DFT results

Ti-W-Al compound TiW2Al5 (space group No. 123)
functional: r²SCAN
reflectance (589 nm): 53.61 %
real refractive index (589 nm): 4.398
imaginary part of the refractive index at 589 nm: 2.963
real refractive index (193 nm): 2.268
imaginary part of the refractive index at 193 nm: 2.557

Ti-Ru compound Ti4Ru (space group No. 166)
functional: BEEF-vdW
reflectance (589 nm): 58.61 %
real refractive index (589 nm): 3.892
imaginary part of the refractive index at 589 nm: 3.699
real refractive index (193 nm): 0.907
imaginary part of the refractive index at 193 nm: 2.329

HgSnSeTe (space group No. 186), P = 4.5 GPa
functional: LDA
reflectance (589 nm): 41.06 %
real refractive index (589 nm): 3.916
imaginary part of the refractive index at 589 nm: 1.552
real refractive index (193 nm): 1.198
imaginary part of the refractive index at 193 nm: 2.149

Ti-Mo-Ni-Al compound TiMoNiAl5 (space group No. 25)
functional: GGA-PBEsol
reflectance (589 nm): 47.52 %
real refractive index (589 nm): 3.355
imaginary part of the refractive index at 589 nm: 2.570
real refractive index (193 nm): 1.409
imaginary part of the refractive index at 193 nm: 3.054

Ca3Ga2O6 (calcium gallium oxide) (space group No. 139)
functional: HSE
reflectance (589 nm): 9.319 %
real refractive index (589 nm): 1.879
imaginary part of the refractive index at 589 nm: 0.000
real refractive index (193 nm): 2.175
imaginary part of the refractive index at 193 nm: 0.234

Mn-In compound MnIn12 (space group No. 204)
functional: MS-PBEl
reflectance (589 nm): 85.84 %
real refractive index (589 nm): 1.471
imaginary part of the refractive index at 589 nm: 5.954
real refractive index (193 nm): 0.198
imaginary part of the refractive index at 193 nm: 1.840

MgLa2CrO6 (space group R-3), +1.6% biaxial strain in the (0001) plane
functional: GGA-PBEsol
reflectance (589 nm): 19.07 %
real refractive index (589 nm): 2.538
imaginary part of the refractive index at 589 nm: 0.166
real refractive index (193 nm): 2.160
imaginary part of the refractive index at 193 nm: 1.108

In4PBi2Sb (space group No. 82)
functional: r²SCAN
reflectance (589 nm): 39.71 %
real refractive index (589 nm): 3.483
imaginary part of the refractive index at 589 nm: 1.735
real refractive index (193 nm): 0.874
imaginary part of the refractive index at 193 nm: 2.116

Pd3TeSSe4 (space group P3m1)
functional: MN15-L
reflectance (589 nm): 68.49 %
real refractive index (589 nm): 3.045
imaginary part of the refractive index at 589 nm: 4.722
real refractive index (193 nm): 1.452
imaginary part of the refractive index at 193 nm: 0.897

Ni-Fe-Al compound Ni4FeAl5 (space group No. 123)
functional: r²SCAN
reflectance (589 nm): 44.72 %
real refractive index (589 nm): 2.076
imaginary part of the refractive index at 589 nm: 2.358
real refractive index (193 nm): 2.009
imaginary part of the refractive index at 193 nm: 2.351

Co-Ni-Al compound CoNiAl2 (space group No. 139)
functional: TASK
reflectance (589 nm): 45.06 %
real refractive index (589 nm): 2.059
imaginary part of the refractive index at 589 nm: 2.374
real refractive index (193 nm): 2.080
imaginary part of the refractive index at 193 nm: 1.820

AlB2-type NbB2 (space group P6/mmm), +4.5% shear strain between [11-20] and [0001]
functional: r²SCAN
reflectance (589 nm): 69.29 %
real refractive index (589 nm): 2.121
imaginary part of the refractive index at 589 nm: 4.230
real refractive index (193 nm): 2.420
imaginary part of the refractive index at 193 nm: 1.995

copper(II) sulfide (space group No. 160)
functional: GGA-PBEsol
reflectance (589 nm): 84.09 %
real refractive index (589 nm): 0.215
imaginary part of the refractive index at 589 nm: 1.981
real refractive index (193 nm): 2.072
imaginary part of the refractive index at 193 nm: 1.718

LaCoC2 (lanthanum cobalt carbide) (space group No. 129)
functional: GGA-PBEsol
reflectance (589 nm): 55.02 %
real refractive index (589 nm): 2.635
imaginary part of the refractive index at 589 nm: 3.196
real refractive index (193 nm): 2.167
imaginary part of the refractive index at 193 nm: 1.530

WMn2Ge (space group P4/mmm), +0.75% biaxial strain in the (001) plane
functional: SCAN
reflectance (589 nm): 62.59 %
real refractive index (589 nm): 5.061
imaginary part of the refractive index at 589 nm: 4.168
real refractive index (193 nm): 1.659
imaginary part of the refractive index at 193 nm: 3.150

Nb4O5 (niobium oxide) (space group No. 137), (100)-plane biaxial strain: +2.4%, cell clamped out of plane
functional: r²SCAN
reflectance (589 nm): 44.69 %
real refractive index (589 nm): 4.346
imaginary part of the refractive index at 589 nm: 1.689
real refractive index (193 nm): 1.955
imaginary part of the refractive index at 193 nm: 1.212

simple hexagonal silicon, relaxed from Cmcm
functional: GGA-PBEsol
remark: doubtful: differences from other cells or methods may come from unequal k-meshes, smearings or other settings
reflectance (589 nm): 71.05 %
real refractive index (589 nm): 5.026
imaginary part of the refractive index at 589 nm: 5.755
experimental value: Si (diamond, Fd-3m): refractive index 3.44 (at 2500 nm)

CsRbLa2O4 (cesium rubidium lanthanum oxide) (space group No. 187), -3% uniaxial deformation along [1-100], cell otherwise fixed
functional: HSE06+BSE
reflectance (589 nm): 12.03 %
real refractive index (589 nm): 2.062

Hf-Mn-Zn compound Hf2Mn2Zn (space group No. 71)
functional: r²SCAN
reflectance (589 nm): 56.64 %
real refractive index (589 nm): 3.083
imaginary part of the refractive index at 589 nm: 3.430
real refractive index (193 nm): 1.317
imaginary part of the refractive index at 193 nm: 2.066

Sn2WMoTe8 (tin tungsten molybdenum telluride) (space group No. 156)
functional: LDA
reflectance (589 nm): 45.22 %
real refractive index (589 nm): 3.643
imaginary part of the refractive index at 589 nm: 2.245
real refractive index (193 nm): 1.123
imaginary part of the refractive index at 193 nm: 2.123

VNbGe2 (space group P-6m2), at 5 GPa
functional: v2-sregTM
reflectance (589 nm): 46.05 %
real refractive index (589 nm): 3.274
imaginary part of the refractive index at 589 nm: 2.450
real refractive index (193 nm): 2.392
imaginary part of the refractive index at 193 nm: 2.621

2H-tungsten ditelluride (space group No. 194), +1.5% uniaxial deformation along [11-20], cell otherwise fixed
functional: HSE
reflectance (589 nm): 40.02 %
real refractive index (589 nm): 4.318
imaginary part of the refractive index at 589 nm: 0.718
real refractive index (193 nm): 1.527
imaginary part of the refractive index at 193 nm: 2.498

AgAuI4 (silver gold iodide) (space group No. 12)
functional: r²SCAN+D3(BJ)
reflectance (589 nm): 15.22 %
real refractive index (589 nm): 1.416
imaginary part of the refractive index at 589 nm: 0.919
real refractive index (193 nm): 1.656
imaginary part of the refractive index at 193 nm: 1.678

LaNi2AsN (space group No. 63)
functional: r²SCAN
reflectance (589 nm): 45.18 %
real refractive index (589 nm): 2.393
imaginary part of the refractive index at 589 nm: 2.439
real refractive index (193 nm): 2.092
imaginary part of the refractive index at 193 nm: 1.343

cubic lanthanum cobaltite
functional: GGA-PBEsol
reflectance (589 nm): 27.04 %
real refractive index (589 nm): 1.508
imaginary part of the refractive index at 589 nm: 1.406
real refractive index (193 nm): 1.914
imaginary part of the refractive index at 193 nm: 1.463

FeBi2O6 (space group Pnnm)
functional: GGA-PBEsol
reflectance (589 nm): 32.13 %
real refractive index (589 nm): 2.862
imaginary part of the refractive index at 589 nm: 1.398
real refractive index (193 nm): 1.844
imaginary part of the refractive index at 193 nm: 1.465

SnZnGe2O6 (space group No. 146)
functional: HSE06+BSE
reflectance (589 nm): 12.93 %
real refractive index (589 nm): 2.123

AlBiO3 (space group C2/m), +2% biaxial strain in the (001) plane
functional: HSE06+BSE
reflectance (589 nm): 16.96 %
real refractive index (589 nm): 2.401

Au-Cu compound Au2Cu (space group No. 69), I4/mmm ordered phase
functional: r²SCAN
remark: doubtful: two programs disagree under PBEsol
reflectance (589 nm): 66.90 %
real refractive index (589 nm): 1.133
real refractive index (193 nm): 1.374

Sc-Cu-Al compound Sc2Cu2Al (space group No. 127)
functional: GGA-PBEsol
reflectance (589 nm): 59.81 %
real refractive index (589 nm): 2.664
imaginary part of the refractive index at 589 nm: 3.618
real refractive index (193 nm): 1.480
imaginary part of the refractive index at 193 nm: 2.126

Pd-Zn-Bi compound Pd5ZnBi (space group No. 123), +2% biaxial strain parallel to (001)
functional: r²SCAN
reflectance (589 nm): 64.72 %
real refractive index (589 nm): 2.513
imaginary part of the refractive index at 589 nm: 4.019
real refractive index (193 nm): 1.214
imaginary part of the refractive index at 193 nm: 1.587

Na2HgF6 (space group Fm-3m)
functional: GGA-PBEsol
reflectance (589 nm): 37.10 %
real refractive index (589 nm): 1.433
imaginary part of the refractive index at 589 nm: 1.787
real refractive index (193 nm): 1.476
imaginary part of the refractive index at 193 nm: 0.346